Calculated properties

GGA-PBE run on trigonal Te, (0001) surface plane, 11.9 Å thick (remark: doubtful) finished: mean distance to the nearest neighbour = 3.104 Å, distance between the film's outermost nuclei = 9.441 Å, shortest distance between two atoms = 3.103 Å
PBE+D3(BJ) run on rhombohedral InSe, sulfur at the selenium position (site 1 of 2), 1 out of 14 finished: calculated widest gap near the Fermi level = 0.319 eV, calculated gap between filled and empty levels = 0.319 eV [experiment: undoped InSe (rhombohedral, R3m): band gap = 1.32 eV (indirect)]
GGA-PBE run on Si2SeS3 [C2] finished: volume = 24.2 Å³ per atom
DFT-LDA run on D03 AlFe3, (110) surface plane, 8.0 Å thick finished: net moment = 1.57 μB per atom
r2SCAN+D3(BJ) run on Ga4In2SeS5 [Cm], atomically thin sheet, 1 layer thick (remark: doubtful) finished: ionization potential = 6.27 eV
PBE+D3(BJ) run on Hf2NbS2Te4 [P3m1] finished: density of states within about 0.4 eV of the Fermi level = 0.458 states/eV per atom
MACE-MPA-0 (machine-learned potential) run on CoRh [P63/mmc] finished: volume = 12.9 Å³ per atom
PBE+D3(BJ) run on ZnHg4CdSe6 [Cm], (010) surface plane, 6.4 Å thick (remark: doubtful: it includes the strain energy of another functional's geometry) finished: surface energy = 0.42 J/m²
GGA-PBEsol run on PbSb2O6-type CaSb2O6 [P-31m], (11-20) surface plane, 7.9 Å thick finished: mean distance to the nearest neighbour = 1.994 Å, distance between the film's outermost nuclei = 7.234 Å, shortest distance between two atoms = 1.869 Å
PBE0 run on Sn2S3Se [Imm2], aluminum at the tin position (next to 5 S and 1 Se), x_Al = 12.5% finished: calculated widest gap near the Fermi level = 0.848 eV, calculated gap between filled and empty levels = 0.000 eV
r2SCAN+D4 run on LiOH [P4/nmm], atomically thin sheet, 1 layer thick finished: ionization potential = 5.43 eV
optB88-vdW run on Os4LaAs12 [Im-3] finished: density of states within about 0.4 eV of the Fermi level = 0.297 states/eV per atom
PBE+D3(BJ) run on ZrSSe [P3m1], atomically thin sheet, 5 layers thick (remark: doubtful) finished: ionization potential = 5.76 eV
PET-OMAD-S (machine-learned potential) run on Ti2Ag [I4/mmm], Au substituting for Ag, 1 in 9 finished: substitution energy = -0.91 eV
DFT-LDA run on ZnCd2SeTe2 [Imm2], (010) surface plane, 8.7 Å thick finished: mean distance to the nearest neighbour = 2.584 Å, distance between the film's outermost nuclei = 7.179 Å, shortest distance between two atoms = 2.441 Å
HSE06 hybrid DFT run on 4H-SnS2 [P63mc], atomically thin sheet, 3 layers thick finished: electron affinity = 5.11 eV [experiment: SnS2 (P-3m1): electron affinity = 4.16 eV (single crystal, 300 K, slight surface contamination, possible band bending, XPS and IPES)]